Simulation summary

Task: estimate the MS-B86bl result for MoAlGe in I4mm.
Answer: electronic density of states near the Fermi level (within about 0.2 eV) 0.639 states/eV per atom and mean magnitude of the group velocity on the Fermi surface 2.966 10⁵ m/s

Task: estimate the PBEsol result for VCrP in P-31m.
Answer: E_form -0.26 eV per atom

Q: What does r2SCAN give for Cu2HgPbSe2Te2 in C2?
A: The shortest Te nearest-neighbour distance is 2.586 Å and the largest Te–ligand distance in the first coordination shell is 2.917 Å.

Q: What does LDA give for RuAgCo in Pmm2?
A: The total magnetic moment per atom is 0.60 μB/atom.

Q: What does HISS give for Xe in Fm-3m?
A: The m_e* is 0.45 mₑ.

Task: estimate the r2SCAN result for MgTiPd2 in Cmmm.
Answer: E_form -0.63 eV per atom

Task: estimate the MS0 result for WCrIr6 in P4/mmm.
Answer: total magnetic moment per atom 0.25 μB/atom

Task: estimate the BLYP result for KMgPO4 in P2_1/c.
Answer: cell volume per atom 15.7 Å³ per atom

Task: estimate the AM05 result for Ag2POF5 in Imm2 (keeping the Ag2AsOF5 lattice).
Answer: calculated band gap 2.05 eV

Q: What does r2SCAN give for Ag3NbS2Se2 in Cmm2?
A: The m_h* (harmonic average over directions) is 0.709 mₑ, the shear modulus (VRH average) is 11.11 GPa, the VRH-averaged elastic modulus E is 28.81 GPa, the polycrystalline Poisson's ratio ν (Hill average) is 0.297 and the aggregate compressional wave velocity V_P is 2.879 km/s.

Q: What does r2SCAN give for Ba2SrCaS4 in P2/m?
A: The polycrystalline transverse sound velocity is 2.836 km/s and the θ_D from elastic constants is 304.5 K.

Q: What does PBEsol give for CrMoO6 in P4/mmm (keeping the WMoO6 lattice)?
A: The electronic density of states near the Fermi level (within about 0.2 eV) is 0.487 states/eV per atom, the spin polarisation in the vicinity of the Fermi level is -37.28 % and the largest single-site spin moment (m_max) is 0.279 Bohr magnetons.